First-principles data

At the r²SCAN level, the (120) facet of CsTaO3 (cesium metatantalate) (Pbcm) shows a specific surface energy of 0.25 J/m2.
According to r²SCAN+rVV10, Te8S (C2) (temperature: 300) has a maximum directional lattice thermal conductivity at 300 K from the Boltzmann transport equation with r2SCAN of 1.65 W/mK, a Tr(κL)/3 of the isotopically pure material at 300 K (BTE, r2SCAN functional) of 1.11 W/mK, a four-phonon scattering fraction for heat-carrying modes at 300 K from the Boltzmann transport equation with r2SCAN of 6.9 %, a mean free path above which phonons carry half of the heat at 300 K (Boltzmann transport, r²SCAN) of 24.3 nm, a lattice thermal conductivity along the a axis at 300 K from the Boltzmann transport equation with r2SCAN of 1.35 W/mK and a κL along b at 300 K (r2SCAN, phonon BTE) of 0.80 W/mK.
At the r²SCAN level, Fe4CoCu (P3m1) shows a volume per atom of 11.6 Å^3/atom.
At the r²SCAN level, W2ReC3 (R32) shows a bulk modulus B0 of 416 GPa.
At the phonons at Γ and the response to a field (r²SCAN) level, wulfenite (lead molybdenum oxide) (I41/a) (temperature: 900, bands: hse06, carriers: electrons, doping: 19) shows a total (electronic + ionic) dielectric constant passed to AMSET of 28.4 and an effective polar-optical-phonon (POP) energy of 32 meV.
At the r²SCAN+rVV10 level, ScSiSe3 (P-31m) (temperature: 300) shows a c-axis lattice thermal conductivity at 300 K from the Boltzmann transport equation with r2SCAN of 1.83 W/mK.
According to r²SCAN, chalcopyrite ZnGeSb2 (gap: own, wavelength: 589, thickness: 500) has a theoretical absorption onset relative to the band gap of 0.12 eV, a theoretical Kane energy parameter of the lowest vertical band-to-band transition of 5.26 eV, an index of refraction at 589 nm of 4.21 and a birefringence at 589 nm of 0.709.
At the Boltzmann equation in r²SCAN level, quartz (silicon(IV) oxide) (P3221) (temperature: 600) shows an isotropic average of the lattice thermal conductivity at 600 K at the r2SCAN level of 3 W/mK, a 600 K lattice thermal conductivity (LTC) in the lowest-κ direction from r2SCAN Boltzmann transport calculations of 2.55 W/mK, a κL anisotropy (max/min) at 600 K from the r²SCAN phonon BTE of 1.55, a mean relative phonon linewidth at 600 K (BTE, r2SCAN) of 4.10 % and a r2SCAN BTE coherent share of κ_lat at 600 K of 25.00 %.